Ca4Pt3 (space group R-3m); r²SCAN+SOC; formation energy -0.8 eV atom⁻¹
ZnPdIrCa₂ (space group Imm2); DFT (r2SCAN); formation energy -0.6 eV atom⁻¹
Cs₂AsP₂ (space group C2/m); DFT (PBEsol); formation energy -0.5 eV atom⁻¹
NbHf₄C₂N₃ (space group I4mm); DFT (r2SCAN); formation energy -1.5 eV atom⁻¹
Ga₁₂Te₅SeS₄ (space group P2/m); DFT (PBEsol); formation energy -0.3 eV atom⁻¹
Nb₃PS₆ (space group P2₁/m); PET-MAD-S 1.6 (machine-learned potential); formation energy -0.9 eV atom⁻¹
Mg2Zn4SSe5 (space group P3m1); r²SCAN+D3(BJ); formation energy -1.0 eV atom⁻¹
antifluorite dimagnesium carbide; hybrid DFT (HSE06); formation energy 0.2 eV atom⁻¹
CaPtPdGa5 (space group Imm2); OFR2 (remark: doubtful: it includes the strain energy of another functional's geometry); formation energy -0.6 eV atom⁻¹
Cr₉W₄ (space group R-3m); DFT (r2SCAN); formation energy 0.3 eV atom⁻¹
InSnTe (space group R-3m), sheet, 1 layer; HSE06+D3(BJ) (remark: doubtful: it includes the strain energy of another functional's geometry); formation energy -0.1 eV atom⁻¹
BaSrCoVO6 (space group F-43m); RPA@r²SCAN (remark: doubtful: it includes the strain energy of another functional's geometry); formation energy -2.4 eV atom⁻¹
Mn₂ZrP₂ (space group I4/mmm); r²SCAN-L (remark: doubtful: it includes the strain energy of another functional's geometry); formation energy -0.8 eV atom⁻¹
Bi₄Ni (space group P4/nbm); hybrid DFT (HSE06) (remark: doubtful: it includes the strain energy of another functional's geometry); formation energy 0.0 eV atom⁻¹
AlInSrGe₂ (space group P3m1); optB88-vdW (remark: doubtful: it includes the strain energy of another functional's geometry); formation energy -0.4 eV atom⁻¹
Mn3FeBC3 (space group Pm); DFT-LDA (remark: doubtful: it includes the strain energy of another functional's geometry); formation energy 0.1 eV atom⁻¹